Crystal & Space group & Case & Theory & Remark & Result \\
\hline
HfSnO$_4$ & Cmmm & temperature: 300, mass of: Sn, mass: 178.5 & Boltzmann equation in r2SCAN, with Sn's mass set to 178.5 & - & mean lattice thermal conductivity at 300 K by the Boltzmann equation in r2SCAN, with one element's mass changed 33.96 W/(m K); lattice thermal conductivity in its best direction at 300 K by the Boltzmann equation in r2SCAN, with one element's mass changed 46.61 W/(m K); lattice thermal conductivity in its worst direction at 300 K by the Boltzmann equation in r2SCAN, with one element's mass changed 27.55 W/(m K); ratio of the best direction's lattice thermal conductivity to the worst's at 300 K by the Boltzmann equation in r2SCAN, with one element's mass changed 1.69; mean lattice thermal conductivity with one isotope of each element at 300 K by the Boltzmann equation in r2SCAN, with one element's mass changed 35.03 W/(m K); mean width of the phonons, as a share of their frequency, at 300 K by the Boltzmann equation in r2SCAN, with one element's mass changed 1.04 % \\
InAlP2 & P-4m2 & temperature: 300, mass of: Al, mass: 69.7 & Boltzmann equation in r2SCAN+rVV10, with Al's mass set to 69.7 & - & mean lattice thermal conductivity at 300 K by the Boltzmann equation in r2SCAN, with one element's mass changed 58.44 W/(m K); lattice thermal conductivity in its best direction at 300 K by the Boltzmann equation in r2SCAN, with one element's mass changed 63.03 W/(m K); lattice thermal conductivity in its worst direction at 300 K by the Boltzmann equation in r2SCAN, with one element's mass changed 49.26 W/(m K); ratio of the best direction's lattice thermal conductivity to the worst's at 300 K by the Boltzmann equation in r2SCAN, with one element's mass changed 1.28; mean lattice thermal conductivity with one isotope of each element at 300 K by the Boltzmann equation in r2SCAN, with one element's mass changed 58.96 W/(m K); mean width of the phonons, as a share of their frequency, at 300 K by the Boltzmann equation in r2SCAN, with one element's mass changed 0.26 % \\
magnesium chromite & Fd$\bar{3}$m & temperature: 300, mass of: Cr, mass: 27.0 & Boltzmann equation in r2SCAN, with Cr's mass set to 27 & without scattering by spins & mean lattice thermal conductivity at 300 K by the Boltzmann equation in r2SCAN, with one element's mass changed 62.70 W/(m K); lattice thermal conductivity in its best direction at 300 K by the Boltzmann equation in r2SCAN, with one element's mass changed 62.70 W/(m K); lattice thermal conductivity in its worst direction at 300 K by the Boltzmann equation in r2SCAN, with one element's mass changed 62.70 W/(m K); ratio of the best direction's lattice thermal conductivity to the worst's at 300 K by the Boltzmann equation in r2SCAN, with one element's mass changed 1.00; mean lattice thermal conductivity with one isotope of each element at 300 K by the Boltzmann equation in r2SCAN, with one element's mass changed 64.32 W/(m K); lattice thermal conductivity along a at 300 K by the Boltzmann equation in r2SCAN, with one element's mass changed 62.70 W/(m K) \\
AcAlO$_3$ & Pm$\bar{3}$m & temperature: 300, mass of: Ac, mass: 27.0 & Boltzmann equation in r2SCAN, with Ac's mass set to 27 & - & mean lattice thermal conductivity at 300 K by the Boltzmann equation in r2SCAN, with one element's mass changed 26.23 W/(m K); lattice thermal conductivity in its best direction at 300 K by the Boltzmann equation in r2SCAN, with one element's mass changed 26.23 W/(m K); lattice thermal conductivity in its worst direction at 300 K by the Boltzmann equation in r2SCAN, with one element's mass changed 26.23 W/(m K); ratio of the best direction's lattice thermal conductivity to the worst's at 300 K by the Boltzmann equation in r2SCAN, with one element's mass changed 1.00; mean lattice thermal conductivity with one isotope of each element at 300 K by the Boltzmann equation in r2SCAN, with one element's mass changed 26.28 W/(m K); mean width of the phonons, as a share of their frequency, at 300 K by the Boltzmann equation in r2SCAN, with one element's mass changed 1.10 % \\
MgBe$_3$Te$_4$ & P$\bar{4}$3m & temperature: 300, mass of: Mg, mass: 9.0 & Boltzmann equation in r2SCAN+rVV10, with Mg's mass set to 9 & - & mean lattice thermal conductivity at 300 K by the Boltzmann equation in r2SCAN, with one element's mass changed 18.43 W/(m K); lattice thermal conductivity in its best direction at 300 K by the Boltzmann equation in r2SCAN, with one element's mass changed 18.43 W/(m K); lattice thermal conductivity in its worst direction at 300 K by the Boltzmann equation in r2SCAN, with one element's mass changed 18.43 W/(m K); ratio of the best direction's lattice thermal conductivity to the worst's at 300 K by the Boltzmann equation in r2SCAN, with one element's mass changed 1.00; mean lattice thermal conductivity with one isotope of each element at 300 K by the Boltzmann equation in r2SCAN, with one element's mass changed 21.00 W/(m K); mean width of the phonons, as a share of their frequency, at 300 K by the Boltzmann equation in r2SCAN, with one element's mass changed 0.69 % \\
BaCa$_2$Sn$_3$Te$_3$O$_{18}$ & P312 & temperature: 300, mass of: Ba, mass: 226.0 & Boltzmann equation in r2SCAN, with Ba's mass set to 226 & - & mean lattice thermal conductivity at 300 K by the Boltzmann equation in r2SCAN, with one element's mass changed 5.20 W/(m K); lattice thermal conductivity in its best direction at 300 K by the Boltzmann equation in r2SCAN, with one element's mass changed 6.71 W/(m K); lattice thermal conductivity in its worst direction at 300 K by the Boltzmann equation in r2SCAN, with one element's mass changed 2.19 W/(m K); ratio of the best direction's lattice thermal conductivity to the worst's at 300 K by the Boltzmann equation in r2SCAN, with one element's mass changed 3.07; mean lattice thermal conductivity with one isotope of each element at 300 K by the Boltzmann equation in r2SCAN, with one element's mass changed 5.30 W/(m K); mean width of the phonons, as a share of their frequency, at 300 K by the Boltzmann equation in r2SCAN, with one element's mass changed 0.96 % \\
RaNiO$_3$ & P6$_3$/mmc & temperature: 300, mass of: Ra, mass: 137.3 & Boltzmann equation in r2SCAN, with Ra's mass set to 137.3 & - & mean lattice thermal conductivity at 300 K by the Boltzmann equation in r2SCAN, with one element's mass changed 19.94 W/(m K); lattice thermal conductivity in its best direction at 300 K by the Boltzmann equation in r2SCAN, with one element's mass changed 51.51 W/(m K); lattice thermal conductivity in its worst direction at 300 K by the Boltzmann equation in r2SCAN, with one element's mass changed 4.16 W/(m K); ratio of the best direction's lattice thermal conductivity to the worst's at 300 K by the Boltzmann equation in r2SCAN, with one element's mass changed 12.38; mean lattice thermal conductivity with one isotope of each element at 300 K by the Boltzmann equation in r2SCAN, with one element's mass changed 21.20 W/(m K); mean width of the phonons, as a share of their frequency, at 300 K by the Boltzmann equation in r2SCAN, with one element's mass changed 1.12 % \\
BeInAsTe & R3m & temperature: 300, mass of: Be, mass: 65.4 & Boltzmann equation in r2SCAN+rVV10, with Be's mass set to 65.4 & - & mean lattice thermal conductivity at 300 K by the Boltzmann equation in r2SCAN, with one element's mass changed 11.47 W/(m K); lattice thermal conductivity in its best direction at 300 K by the Boltzmann equation in r2SCAN, with one element's mass changed 12.00 W/(m K); lattice thermal conductivity in its worst direction at 300 K by the Boltzmann equation in r2SCAN, with one element's mass changed 10.40 W/(m K); ratio of the best direction's lattice thermal conductivity to the worst's at 300 K by the Boltzmann equation in r2SCAN, with one element's mass changed 1.15; mean lattice thermal conductivity with one isotope of each element at 300 K by the Boltzmann equation in r2SCAN, with one element's mass changed 11.59 W/(m K); mean width of the phonons, as a share of their frequency, at 300 K by the Boltzmann equation in r2SCAN, with one element's mass changed 1.05 % \\
WMoS$_4$ & P$\bar{6}$m2 & temperature: 300, mass of: W, mass: 96.0 & Boltzmann equation in r2SCAN+rVV10, with W's mass set to 96 & - & mean lattice thermal conductivity at 300 K by the Boltzmann equation in r2SCAN, with one element's mass changed 79.32 W/(m K); lattice thermal conductivity in its best direction at 300 K by the Boltzmann equation in r2SCAN, with one element's mass changed 117.41 W/(m K); lattice thermal conductivity in its worst direction at 300 K by the Boltzmann equation in r2SCAN, with one element's mass changed 3.16 W/(m K); ratio of the best direction's lattice thermal conductivity to the worst's at 300 K by the Boltzmann equation in r2SCAN, with one element's mass changed 37.17; mean lattice thermal conductivity with one isotope of each element at 300 K by the Boltzmann equation in r2SCAN, with one element's mass changed 88.38 W/(m K); mean width of the phonons, as a share of their frequency, at 300 K by the Boltzmann equation in r2SCAN, with one element's mass changed 0.18 % \\
Mg$_2$ZnO$_3$ & Immm & temperature: 300, grain: 20, mass of: Zn, mass: 24.3 & Boltzmann equation in r2SCAN, with Zn's mass set to 24.3 & - & mean lattice thermal conductivity at 300 K by the Boltzmann equation in r2SCAN, with one element's mass changed 29.65 W/(m K); lattice thermal conductivity in its best direction at 300 K by the Boltzmann equation in r2SCAN, with one element's mass changed 32.64 W/(m K); lattice thermal conductivity in its worst direction at 300 K by the Boltzmann equation in r2SCAN, with one element's mass changed 27.70 W/(m K); ratio of the best direction's lattice thermal conductivity to the worst's at 300 K by the Boltzmann equation in r2SCAN, with one element's mass changed 1.18; mean lattice thermal conductivity with one isotope of each element at 300 K by the Boltzmann equation in r2SCAN, with one element's mass changed 30.98 W/(m K); mean width of the phonons, as a share of their frequency, at 300 K by the Boltzmann equation in r2SCAN, with one element's mass changed 1.26 % \\
MgIn$_2$P$_4$ & I$\bar{4}$2d & temperature: 300, grain: 20, mass of: In, mass: 31.0 & Boltzmann equation in r2SCAN+rVV10, with In's mass set to 31 & - & mean lattice thermal conductivity at 300 K by the Boltzmann equation in r2SCAN, with one element's mass changed 8.71 W/(m K); lattice thermal conductivity in its best direction at 300 K by the Boltzmann equation in r2SCAN, with one element's mass changed 10.31 W/(m K); lattice thermal conductivity in its worst direction at 300 K by the Boltzmann equation in r2SCAN, with one element's mass changed 7.90 W/(m K); ratio of the best direction's lattice thermal conductivity to the worst's at 300 K by the Boltzmann equation in r2SCAN, with one element's mass changed 1.30; mean lattice thermal conductivity with one isotope of each element at 300 K by the Boltzmann equation in r2SCAN, with one element's mass changed 8.74 W/(m K); mean width of the phonons, as a share of their frequency, at 300 K by the Boltzmann equation in r2SCAN, with one element's mass changed 1.17 % \\
ZnBe$_2$Se$_3$ & Cc & temperature: 300, grain: 20, mass of: Zn, mass: 9.0 & Boltzmann equation in r2SCAN+rVV10, with Zn's mass set to 9 & - & mean lattice thermal conductivity at 300 K by the Boltzmann equation in r2SCAN, with one element's mass changed 48.59 W/(m K); lattice thermal conductivity in its best direction at 300 K by the Boltzmann equation in r2SCAN, with one element's mass changed 50.46 W/(m K); lattice thermal conductivity in its worst direction at 300 K by the Boltzmann equation in r2SCAN, with one element's mass changed 45.49 W/(m K); ratio of the best direction's lattice thermal conductivity to the worst's at 300 K by the Boltzmann equation in r2SCAN, with one element's mass changed 1.11; mean lattice thermal conductivity with one isotope of each element at 300 K by the Boltzmann equation in r2SCAN, with one element's mass changed 72.70 W/(m K); mean width of the phonons, as a share of their frequency, at 300 K by the Boltzmann equation in r2SCAN, with one element's mass changed 0.33 % \\